compound	theory	remark	bond dissociation energy at 0 K [eV]
gas-phase dissociation CrO2(NEtMe)2 → CrO2(NEtMe) + NEtMe	r2SCAN-D4//ωB97X-D3(BJ)	not checked against measurements; the double hybrid and the other functionals disagree	2.54
gas-phase dissociation ZnMe(SiCl3) → ZnMe + SiCl3	CCSD(T)//ωB97X-D3(BJ)	not checked against measurements	3.19